At the a collision-limit estimate on r²SCAN-D4//PBE0-D3(BJ) level, the gas-phase reaction PbF → Pb + F (remark: not checked against measurements; spin-orbit coupling is treated only roughly) shows a log₁₀ of the upper-bound high-pressure-limit rate coefficient in s⁻¹ at 200 °C of -29.4, a log₁₀ of the upper-bound high-pressure-limit rate coefficient in s⁻¹ at 300 °C of -21.7 and a log₁₀ of the upper-bound high-pressure-limit rate coefficient in s⁻¹ at 400 °C of -16.4.
According to transition-state theory on optB88-vdW//r²SCAN+rVV10, the reaction HfCpCl3 → Hf(C5H5)Cl2* + Cl* (HfCpCl3 = trichloro(cyclopentadienyl)hafnium) at a full inhibitor layer of acetylacetone (enol) (bound by Hacac → C5H7O2* + ½ H2; 2.7 per nm²), less one molecule per cell, on bare W(110) surface (in-plane cell area 1.48 nm², pressure of the gas 10 Pa) (remark: not checked against measurements; the product can fall back, so it assumes a further step that takes 1 s; with estimated vibrations) has a log₁₀ of the net reaction rate per surface site (s⁻¹) at 150 °C, side reactions ignored of -2.2, a log₁₀ of the net reaction rate per surface site (s⁻¹) at 250 °C, side reactions ignored of -1.8 and a log₁₀ of the net reaction rate per surface site (s⁻¹) at 350 °C, side reactions ignored of -1.5.
At the transition-state theory on optB88-vdW//r²SCAN+rVV10 level, the reaction HfCp(NMe2)3 → C11H22HfN3* + H* (by C-H scission; HfCp(NMe2)3 = (cyclopentadienyl)tris(dimethylamido)hafnium) at a full inhibitor layer of trichloro(propyl)silane (bound by Si(nPr)Cl3 → SiC3H7Cl2* + Cl*; 2.0 per nm²) on bare Cu(111) surface (in-plane cell area 1.48 nm², pressure of the gas 10 Pa) (remark: not checked against measurements; a product has no bond to the surface, and might desorb; the inhibitors move aside, over an unknown barrier; with estimated vibrations) shows a log10 of the back-reaction rate constant in s⁻¹ at 250 °C of 8.5.
According to r2SCAN meta-GGA, Zr on Si's site paired with one Si vacancy in Zr2Si in I4/mcm (remark: not checked against measurements) has a binding energy of the complex (> 0 is attractive) for Si vacancy and Zr on Si's site of 0.61 eV.
According to transition-state theory on HSE06-D3(BJ)//r²SCAN+rVV10, the reaction [C5H13O2Si]* + Ru(chd)(CO)3 → [C5H13O2Si]Ru(chd)(CO)2* + CO (Ru(chd)(CO)3 = tricarbonyl(1,3-cyclohexadiene)ruthenium) at a full inhibitor layer of trimethoxy(propyl)silane (bound by Si(nPr)(OMe)3 + H* → SiC5H13O2* + CH4O; 2.8 per nm²) on amorphous SiO2 with 4.1 OH per nm² (1.45 nm² cell, gas at 10 Pa) (remark: not checked against measurements; one patch of a glass that a learned potential made; the slab has a lower form; with estimated vibrations) has an Arrhenius desorption energy E_des of the gaseous product, T = 250 °C of 0.09 eV and a log10 of the desorption rate constant of the gaseous product in s⁻¹ at 250 °C of 11.2.
According to HSE06 hybrid DFT, V_In in cubic In2O3 (6-coordinate In site, mean In–O bond length 2.19 Å, spin-only moments 0 μB (charge -1) and 1 μB (charge -2), charge -1 in a higher-lying local minimum) (remark: one charge is never the lowest (negative U); a lower electronic state was found; the carrier changes its orbital on the way; the host also self-traps holes; such barriers missed their lab check, and real ones can be far lower) has a classical hole capture barrier at charge -2 from the configuration coordinate diagram of 0.10 eV and a Marcus barrier for valence-band hole capture by the -2 charge state of 0.09 eV.
According to HSE06 hybrid DFT, Hf-doped wurtzite Al0.67Sc0.33N with Hf on 6.25% of cation sites and charge-compensating vacancies on 2.08% of cation sites (no applied stress, one SQS realization with cell contents Al28Sc16Hf3N48) (remark: the same calculation in r2SCAN+rVV10 missed its lab check) has an optical dielectric constant normal to the c-axis of 4.88 and an ε_∞,∥ of 5.15.
According to DD-PBE0 on HSE06 geometries, interstitial Zr in monoclinic ZrO2 in P21/c (charge +1, spin 1/2, about C1 symmetry, nucleus: Zr with 7 O at 2.13 to 2.44 Å and 2 Zr at 2.57 to 2.76 Å, part of the defect and with the most spin) (remark: hardly checked against measurements for such a metal; the orbital term is left out, and may be large; the isotropic part lacks core polarization) has a ⁹¹Zr dipolar hyperfine term T (A∥ = a_iso + 2T) of -18.3 MHz.
According to GGA-PBEsol, one adsorbed Rh atom at an A-type step (square microfacet) of Rh(111) with an alternating Rh–Al step edge (remark: the same calculation in r2SCAN+rVV10 missed its lab check on barriers; the added element's arrangement is assumed) has a hop barrier on the terrace at the top of the step of 0.151 eV, a migration barrier along the step bottom, by hopping of 0.852 eV, a step-edge crossing barrier for a downward hop, referenced to the adatom at the upper edge of 0.927 eV, a saddle-point energy for hopping down the step relative to the terrace-diffusion saddle point of 0.437 eV, a step-descent barrier by exchange, from the upper step edge of 0.286 eV and an excess energy of the exchange-descent transition state over the terrace-diffusion transition state of -0.204 eV.
According to transition-state theory on ωB97M-V//r²SCAN+rVV10, HfCl4 adsorbed on a full inhibitor layer of butanethiol (bound by BuSH + OH* → C4H9S* + H2O; 2.7 per nm²) on amorphous TiO2 with 4.1 OH/nm² (in-plane cell area 1.46 nm², pressure of the gas 10 Pa) (remark: not checked against measurements; one patch of a glass that a learned potential made; with estimated vibrations) has a log10 of the equilibrium fractional coverage by the intact molecule at 250 °C, ignoring reactions of 0.0.
According to RPBE//rev-vdW-DF2, adsorbed Al(CH3CH(CH2)CH3)Cl2 on the mixed Al–Ir-terminated (110) facet of IrAl (remark: the same calculation in rev-vdW-DF2 missed its lab check) has an adsorption energy E_ads (negative = bound) of -0.77 eV and a ΔE_form (ref. Al(s), CH4(g), HCl(g), H2(g)) of 0.28 eV.
According to GGA-PBEsol, Ru in P63/mmc (under uniaxial tension along [10-11], all other stress components relaxed) (remark: not checked against measurements) has an engineering tensile strain at peak stress of 10 %.
At the r²SCAN+rVV10 level, the reaction B-C + NH3 → B-NH2 + H-C of one molecule with one B-C bond in amorphous SiBCN with 8% H (modelled as Si28B24N54C8H10) (mean over 3 typical bonds) (remark: this method missed its lab check on reaction energies; the glass is a bond-switching model; this glass's gap and easiest reactions may be those of defects) shows a reaction energy ΔE referenced to the isolated molecule and the bare glass, negative if favorable of -0.18 eV.
According to ωB97M-V//ωB97X-D3(BJ), dissociative ionization of gas-phase HfH4 by electron impact to give HfH3⁺ + H + 2e⁻ (remark: not checked against measurements) has a 0 K thermochemical limit for the reaction of 10.70 eV.
According to r²SCAN ΔSCF on r²SCAN+rVV10 geometries, a surface O atom (bonded to H and Hf, and to Ru of the adsorbate; accepting an H bond from O; 0.1 Å above the adsorbate-free surface's top heavy atom) beside intact adsorbed RuO4 on hydroxylated monoclinic HfO2(-111) surface (2.3 terminal OH/nm², 2.3 bridging OH/nm²) (surface coverage 0.76 nm⁻²) (remark: its lab check passed, but had no case like this) has an O 1s BE (vs. E_vac of the adsorbate-free surface, one-point calibration to experiment) of 536.63 eV, an O 1s CLS relative to the substrate component of 1.43 eV, a ΔBE_initial(O 1s) vs. substrate peak of 0.48 eV and a ΔBE_final(O 1s) vs. substrate peak of 0.95 eV.
At the HSE06 hybrid DFT level, Sn_Si in Si2N2O in Cmc21 (overall spin moment 0 μB when the defect charge is 0, 1 μB when it is -1) (remark: one charge is never the lowest (negative U); such energies were too low in their lab check) shows a vertical optical transition energy for electron ionization at q = -1 of 3.28 eV and a vertical emission energy for recombination of a valence band hole with the defect in charge state -1 of 3.32 eV.